| compound | system | theory | remark | result |
|---|---|---|---|---|
| oxidation of the germanium model compound GeH₂(GeH₃)–GeH₃ at its Ge–Ge bond with AcOOH in water | 3 further explicit waters, etchant at 1 mol/L, one-step oxidation | ωB97M-V/SMD//B3LYP-D4 | this method missed its lab check; probably too high, as this functional overestimates saddles with a long O-O bond | electronic energy of the transition state relative to the separated reactants (2 Ge-O bonds form, Ge-Ge breaks, O-O breaks and H transfer) 98.6 kJ/mol |
| the aqueous cleavage of the Ge-Si bond of GeH(SiH3)(OH)-SiH3 (a cluster model of SiGe) by acid hydrolysis with H3O⁺ | 3 further explicit waters, etchant at 1 mol/L, direct path with no adduct | ωB97M-V/SMD//B3LYP-D4 | this method missed its lab check; a structure keeps a stray imaginary mode; probably too high, as the hydronium must stay beside the bond | electronic energy of the transition state relative to the separated reactants (Ge-O forms, Ge-Si breaks and H transfer) 135.5 kJ/mol |
| the aqueous oxidation of the Ge-Ge bond of GeH(GeH3)2-GeH3 (a cluster model of germanium) by peracetic acid | 3 further explicit waters, etchant at 1 mol/L, one-step oxidation | ωB97M-V/SMD//B3LYP-D4 | this method missed its lab check; probably too high, as this functional overestimates saddles with a long O-O bond | electronic energy of the transition state relative to the separated reactants (2 Ge-O bonds form, Ge-Ge breaks, O-O breaks and H transfer) 95.7 kJ/mol |